DFT results

| formula | symmetry | case | functional | remark | net spin moment [μB per atom] |
|---|---|---|---|---|---|
| CrMn₂Te₃ | C2/m, No. 12 | - | HSE06 | - | 0.17 |
| NaV₆Cu₂O₁₂ | P3̄, No. 147 | - | r2SCAN | - | 0.43 |
| neodymium hexaboride (NdB₆) | Pm3̄m, No. 221 | at 2.5 GPa | PBEsol | - | 0.49 |
| CuNi | R3̄m, No. 166 | on the lattice of PdNi | PBEsol | - | 0.08 |
| MnFePtNi9 | Amm2 | - | LDA | - | 0.86 |
| MnRu₂Co | Imm2, No. 44 | on the lattice of MnFe2Co | r2SCAN | - | 1.20 |
| Ru₃Ni₃P₄ | Pmm2, No. 25 | - | revPBE | - | 0.02 |
| FeCoS₂ | R3̄m, No. 166 | - | WC | - | 0.77 |
| Fe₃PdPtNi | P3m1, No. 156 | - | LDA | doubtful | 1.58 |
| ordered Na₀.₅Li₀.₅MnS₂ | Pm, No. 6 | -4.5% biaxial strain in the (001) plane, other dimensions held | PBE | - | 1.00 |
| VPt₃Se₈ | P2/m, No. 10 | - | PBE+D3(BJ) | - | 0.13 |
| chromium difluoride (CrF₂) | P2₁/c, No. 14 | +2.4% biaxial strain in the (100) plane | LDA (VWN)+U | - | 1.33 |